Calculations on Ba2H2Po in I4/mmm with r2SCAN+rVV10 yield a d<sub>NN</sub>(Ba–H) of 2.66 angstrom and a d<sub>NN</sub>(Ba–Po) of 3.73 angstrom.
Calculations on Hf<sub>2</sub>Pt<sub>2</sub>Cu<sub>2</sub>InAl in P-4m2, #115 with r²SCAN yield a d<sub>NN</sub>(Hf–Cu) of 2.71 angstrom, a d<sub>NN</sub>(Hf–Pt) of 2.71 angstrom, a d<sub>NN</sub>(Pt–Al) of 2.71 angstrom and a d<sub>NN</sub>(Cu–In) of 2.83 angstrom.